DFT results

## tetragonal MoZr (P4/nmm, No. 129)
r2SCAN results
remark: doubtful
mean Fermi velocity: 3.709 10⁵ m/s

## IrGe2 (Fm-3m)
MS0 results
remark: doubtful
mean Fermi velocity: 7.427 10⁵ m/s

## BaCuAs2 (R-3m)
HSE06 results
remark: doubtful
mean Fermi velocity: 5.766 10⁵ m/s

## cubic IrMoV2 (Fm-3m, No. 225)
PBEsol+SOC results
remark: doubtful
mean Fermi velocity: 2.726 10⁵ m/s

## PtGa (P63/mmc)
WC results
remark: doubtful
mean Fermi velocity: 10.21 10⁵ m/s

## RuPb (Pm-3m)
HSE06 results
mean Fermi velocity: 7.065 10⁵ m/s

## monoclinic Al2In (C2/m, No. 12)
r2SCAN results
remark: doubtful
mean Fermi velocity: 14.08 10⁵ m/s

## tetragonal IrRuSc2 (P4/mmm, No. 123), using the Sc2RuNi cell parameters
r2SCAN results
mean Fermi velocity: 7.428 10⁵ m/s

## Sn2AsS (R-3m)
r2SCAN results
remark: doubtful
mean Fermi velocity: 7.005 10⁵ m/s

## PtGaAgZn (P4mm)
HSE03+SOC results
remark: doubtful
mean Fermi velocity: 9.560 10⁵ m/s

## tetragonal AuMg2Rh (P4/mmm, No. 123)
optB88-vdW results
remark: doubtful
mean Fermi velocity: 5.852 10⁵ m/s

## Mg2PtCu (Cmmm), on the lattice of Mg2PtPd
WC results
remark: doubtful
mean Fermi velocity: 8.168 10⁵ m/s